| crystal | symmetry | case | method | remark | result | lab value |
|---|---|---|---|---|---|---|
| CuScBaSe₃ | P2₁/m | - | AM05 | - | calculated bandgap 0.49 eV | - |
| B-type Y₂O₃ | - | - | HSE06 | - | formation enthalpy -3.69 eV per atom | Y2O3 (Ia-3): formation enthalpy = -1907 kJ/mol (298 K) |
| SnK₂TeO₆ | R3 | point defect Kᵢ×, 40-atom cell, from the pure elements | rSCAN | doubtful: it includes the strain energy of another functional's geometry | formation energy E_f 0.04 eV | - |
| Tl₃SCl | C2/m | - | ωB97X | - | calculated widest gap in the density of states around EF 4.524 eV; calculated gap between the highest occupied and lowest unoccupied levels 4.524 eV | - |
| NiCaSi₂ | Cmcm | (001) slab, 7.8 Å film | r²SCAN | - | density of states within about 0.2 eV of the Fermi energy 0.478 states/eV per atom | - |
| B3N2P | I-4m2 | (100) surface, 6.9 Å film | r2SCAN+D3(BJ)-ATM | - | conduction band minimum below the vacuum level 4.40 eV | - |
| Mo₂Sb₃ | C2/m | point defect Bi_Sb (site 3 of 3), 1 in 18 | PET-OMat-S (machine-learned potential) | - | substitution energy 0.70 eV | - |
| ZnCo₂Si | P4/mmm | - | HSE06 | doubtful: it includes the strain energy of another functional's geometry | formation enthalpy -0.12 eV per atom | - |
| Sn₃TiSAsSe₆ | Pm | middle pair | PET-OMAD-S (machine-learned potential) | doubtful: it includes the strain energy of another functional's geometry | energy change ΔE on forming the pair from isolated defects -0.462 eV | - |
| ZrAuIn | F-43m | (110) surface, 11.3 Å film | HSE06 | - | calculated bandgap 0.00 eV | - |
| Al₂IrV | Fm3̄m | (110) slab, 6.4 Å film | GGA-PBEsol | - | work function Φ 4.67 eV | - |
| K2LiRhH6 | Fm-3m | - | r²SCAN | - | polycrystalline shear modulus in the Voigt-Reuss-Hill approximation 20.05 GPa; E_Hill 50.38 GPa; elastic modulus C11 45.97 GPa; elastic modulus C12 28.73 GPa; elastic modulus C44 34.88 GPa; highest phonon frequency at q = 0 for the cell used in the calculation 1798 cm^-1 | - |
| Sn₃ZnZr₅ | P6₃/mcm | point defect Au_Zn, 1 in 4 | r²SCAN | - | density of states within about 0.4 eV of the Fermi energy 0.693 states/eV per atom | - |
| NiYB₄ | I4/mmm | - | HSE06 | doubtful: it includes the strain energy of another functional's geometry | formation enthalpy -0.61 eV per atom | - |
| CuTeSeCl | P2₁/c | ultrathin sheet, 2 layers | r2SCAN+D4 | - | ionization potential (IP) 5.42 eV | - |
| GaY₃O | Cmcm | point defect Cd_Ga, 1 in 6 | r²SCAN | - | density of states within about 0.4 eV of the Fermi energy 0.662 states/eV per atom | - |
| NbHf₄CN₄ | Cm | point defect Oᵢ×, 30-atom cell, from the pure elements | GGA-PBEsol | - | formation energy E_f -0.13 eV | - |
| MnBaP | P4/nmm | point defect As_P, 1 in 8 | PBEsol+DMFT | - | maximum long-time d-shell magnetic moment in the paramagnetic phase 1.813 μB; maximum equal-time d-shell moment 2.532 μB | - |
| Ni₂HfSi₂ | P4/nmm | - | PET-OMat-S (machine-learned potential) | without LO-TO splitting | highest Γ-point phonon frequency 446 cm^-1 | - |
| cubic InAs | F4̄3m | point defect Pt_In, 1 in 16 | HSE06 | doubtful: a hybrid seldom loses a moment, so this one has probably kept a false state from its start | calculated widest gap in the density of states around EF 0.255 eV; calculated gap between the highest occupied and lowest unoccupied levels 0.000 eV; M_tot per cell 0.000 μB; largest local spin magnetic moment μ_spin 0.000 μB | undoped InAs (zinc blende, F-43m): band gap = 0.36 eV |
| wurtzite-stannite ZnCu₂GeS₄ | Pmn2₁ | - | r²SCAN | - | calculated bandgap 0.92 eV | band gap = 2.14 eV (wurtz-stannite, indirect, E parallel to b, extrapolated to 0 K, polarised optical absorption) |
| InPt₈Ca₃ | Cm | point defect Na_Ca (next to 4 Ca and 12 Pt), 1 in 9 | optB88-vdW | - | density of states within about 0.4 eV of the Fermi energy 0.441 states/eV per atom | - |
| AlFe₂Cr | P4/mmm | - | rev-vdW-DF2 | - | net spin moment 0.00 μ_B/atom | AlFe2Cr (L2_1, Fm-3m): saturation moment per atom = 0.417 μB |
| C15 Ni₂Ce | - | point defect Ag_Ni, 1 in 16 | r²SCAN | - | cell length a 7.185 Å; mean dopant–neighbour distance over the 6 closest atoms 2.594 Å; per-atom volume change ΔV/V0 2.781 % | - |